Computed values

When Ag on Mo's site in amorphous MoN (mean over sites) is calculated with RPBE on r2SCAN geometries (remark: not checked against measurements; a learned potential made the glass; other atoms move most in some hops; some hops end in hardly any well; only 2 sites gave a value; sites were chosen for an easy hop of the host's atom), the vacancy-mediated migration barrier into an adjacent Mo vacancy is 0.36 eV. When Mo-site Al in amorphous MoN (mean across local environments, one per site) is calculated with PBEsol on r2SCAN geometries (remark: not checked against measurements; a learned potential made the glass; sites were chosen for an easy hop of the host's atom), the vacancy-mediated migration barrier into an adjacent Mo vacancy is 0.75 eV.